L12 MnPt3, Al_{Mn} center, 1 in 8 by r2SCAN => unit cell dimension a 3.906 Å, ⟨dNN⟩ (dopant site, 12-fold coordination) 2.752 Å, volumetric strain based on volume per atom -0.126 %
YRh5SnP2 (No. 123), neutral N_{i} center, 36-atom cell, from the pure elements by PBEsol => energy of formation 0.61 eV
Sc3RuGa2Al3 (No. 157), neutral H_{i} center, 27-atom cell, from the pure elements by HSE06 (remark: doubtful: it includes the strain energy of another functional's geometry) => energy of formation -0.39 eV
Cu3ZnAl2 (No. 74), (0 0 1) slab, 18.8 Å film by r2SCAN (remark: doubtful) => WF 4.77 eV
Sr2MgGa7 (No. 115), neutral V_{Ga} center (site 4 of 5), 30-atom cell by r2SCAN-L => N(E) within ~0.4 eV of EF 0.322 states/eV per atom
InAlSbAs (P3m1) by HSE06 => computed E_gap 0.65 eV
Cs2PoBr6 (No. 225), neutral V_{Br} center, 36-atom cell by HSE06 => computed energy gap between occupied and unoccupied states 1.418 eV, total magnetic moment per cell 1 μB, largest local spin magnetic moment μ_spin 0.371 μB
Ir3Co4 (No. 160) by MACE-MPA-0 (machine-learned potential) => mean atomic volume 12.8 Å3/atom
ordered Ga0.75Al0.25As (No. 4) by r2SCAN => computed energy gap between occupied and unoccupied states 0.036 eV
Sc2Zr3N4 (No. 164), Bi_{Sc} center, 1 in 8 by PBEsol => N(E) within ~0.4 eV of EF 0.391 states/eV per atom
TaPd9Sb2 (No. 123), neutral V_{Sb} center, 24-atom cell by r2SCAN-L => N(E) within ~0.4 eV of EF 0.448 states/eV per atom
Ni3AgSn2Sb (Cm), (010) surface, 8.2 Å film by LDA => WF 4.76 eV